Compound; Space group; Case; measured; Theory; Remark; Result
VNi; P4/nmm; -; -; LDA+SOC; -; density of states N(E) averaged over approximately EF ± 0.2 eV 0.912 states/eV per atom
Ga1 Mg1 Zn2; #51; -; -; LDA; -; density of states N(E) averaged over approximately EF ± 0.2 eV 0.310 states/eV per atom
Rh3 Ru5; #10; pressure: 2 GPa; -; r2SCAN; -; density of states N(E) averaged over approximately EF ± 0.2 eV 0.946 states/eV per atom
hexagonal epsilon-niobium mononitride; -; pressure: 3 GPa; -; TM; -; density of states N(E) averaged over approximately EF ± 0.2 eV 0.522 states/eV per atom
MgSn3C; Pm-3m; -; -; HSE06; -; density of states N(E) averaged over approximately EF ± 0.2 eV 0.483 states/eV per atom
ZrRuFePb; F-43m; -; -; optPBE-vdW; -; "density of states N(E) averaged over approximately EF ± 0.2 eV 0.286 states/eV per atom; mean carrier speed at the Fermi energy 1.960 10⁵ m/s; arithmetic mean of the Voigt and Reuss shear moduli 75.65 GPa; Young's modulus (Voigt–Reuss–Hill average) 196.5 GPa; C11 260.9 GPa; C12 113.8 GPa"
Au3 Li4; #71; -; -; PBEsol; -; density of states N(E) averaged over approximately EF ± 0.2 eV 0.266 states/eV per atom
Ni7 Rh1; #225; -; -; PBEsol+SOC; -; "density of states N(E) averaged over approximately EF ± 0.2 eV 1.700 states/eV per atom; largest single-site spin moment (m_max) 0.762 μ_B; maximum absolute local orbital moment 0.064 μ_B"
tetramanganese nitride; #221; +3% isotropic strain within the (110) plane; unstrained Mn4N (Pm-3m): ordered moment = 3.8 μB (for Mn, 1a site); r2SCAN; -; "density of states N(E) averaged over approximately EF ± 0.2 eV 0.821 states/eV per atom; spin polarization near the Fermi level -66.52 %; largest single-site spin moment (m_max) 3.999 μ_B"
Tl1 V5; #65; -; -; LDA; -; density of states N(E) averaged over approximately EF ± 0.2 eV 0.728 states/eV per atom
Al2SiSe; R-3m; -; -; optB86b-vdW; -; "density of states N(E) averaged over approximately EF ± 0.2 eV 0.320 states/eV per atom; mean carrier speed at the Fermi energy 8.512 10⁵ m/s"
Ag1 Mg6 Pt2; #164; -; -; r2SCAN; -; density of states N(E) averaged over approximately EF ± 0.2 eV 0.338 states/eV per atom
Ir3 Ni4 Pd1; #25; -; -; r2SCAN; -; density of states N(E) averaged over approximately EF ± 0.2 eV 1.380 states/eV per atom
C49 zirconium disilicide; -; uniaxially strained by +1.5% along [100]; -; PBEsol; doubtful: the k-mesh, or the interpolation on it, may be too coarse; density of states N(E) averaged over approximately EF ± 0.2 eV 0.244 states/eV per atom
Al3 Au1 Zr2; #166; -; -; r2SCAN; -; density of states N(E) averaged over approximately EF ± 0.2 eV 0.661 states/eV per atom
BaSrScHfO6; F-43m; -; -; r2SCAN; -; "density of states N(E) averaged over approximately EF ± 0.2 eV 0.675 states/eV per atom; arithmetic mean of the Voigt and Reuss shear moduli 82.54 GPa; Young's modulus (Voigt–Reuss–Hill average) 208.4 GPa; C11 291.1 GPa; C12 73.92 GPa; C44 68.62 GPa"
Bi1 In5 Ni2 Pd2; #156; -; -; SG4; -; density of states N(E) averaged over approximately EF ± 0.2 eV 0.409 states/eV per atom
Cu1 Pt4 U1; #216; -; -; WC; doubtful: the cells may be in different spin or electronic states, so their differences needn't come from the stated change; density of states N(E) averaged over approximately EF ± 0.2 eV 1.097 states/eV per atom
Al2 Mo1 Rh3; #123; +1.5% strain along the [001] axis, no transverse cell relaxation; -; LDA; doubtful: the average over energy may be far from the value at the Fermi level itself, and can even change the other way; density of states N(E) averaged over approximately EF ± 0.2 eV 0.425 states/eV per atom
Fe7 Pt1; #123; -; -; OFR2; -; "density of states N(E) averaged over approximately EF ± 0.2 eV 0.515 states/eV per atom; spin polarization near the Fermi level -22.91 %; largest single-site spin moment (m_max) 2.715 μ_B"
BaZnCd6; P4/mmm; +2% biaxial strain in the (110) plane; -; LDA; -; "density of states N(E) averaged over approximately EF ± 0.2 eV 0.482 states/eV per atom; E(ε) − E(0) 4.574 meV atom⁻¹; average in-plane normal stress (+ tensile, − compressive) 1.575 GPa"
NbTe3; Cmcm; -; -; vdW-DF-cx; -; density of states N(E) averaged over approximately EF ± 0.2 eV 0.443 states/eV per atom
V4 W1; #87; in the WCr4 lattice; -; BEEF-vdW; -; density of states N(E) averaged over approximately EF ± 0.2 eV 1.225 states/eV per atom
Ag2 La4 Mg1 Zn1; #166; -; -; r2SCAN+D3(BJ)-ATM; -; density of states N(E) averaged over approximately EF ± 0.2 eV 1.019 states/eV per atom
palladium disulfide; #58; -; -; TM; -; density of states N(E) averaged over approximately EF ± 0.2 eV 0.565 states/eV per atom
ScPt5Sb; P4/mmm; -; -; PBEsol+SOC; -; density of states N(E) averaged over approximately EF ± 0.2 eV 0.171 states/eV per atom
Hg1 Pb1 Se2; #38; pressure: 1 GPa; -; HSE06; -; "density of states N(E) averaged over approximately EF ± 0.2 eV 0.150 states/eV per atom; mean carrier speed at the Fermi energy 5.609 10⁵ m/s"
Au2 Ga2 Sr1; #129; pressure: 3 GPa; -; r2SCAN+SOC; -; density of states N(E) averaged over approximately EF ± 0.2 eV 0.399 states/eV per atom
Cd1 O5 Rh1 Sr2; #71; -; -; HSE06; doubtful: the k-mesh, or the interpolation on it, may be too coarse; density of states N(E) averaged over approximately EF ± 0.2 eV 0.094 states/eV per atom
Ge6 Ta1 Zr2; #21; -; -; r2SCAN+SOC; -; density of states N(E) averaged over approximately EF ± 0.2 eV 0.287 states/eV per atom
As2 Mg4 N1; #139; -; -; PBEsol; -; "density of states N(E) averaged over approximately EF ± 0.2 eV 0.487 states/eV per atom; arithmetic mean of the Voigt and Reuss shear moduli 29.62 GPa; Young's modulus (Voigt–Reuss–Hill average) 78.86 GPa; C11 127.6 GPa; C12 51.51 GPa; C13 49.27 GPa"
Ca1 Cu1 O2; #65; +1.5% isotropic strain within the (010) plane; -; LDA; -; density of states N(E) averaged over approximately EF ± 0.2 eV 0.265 states/eV per atom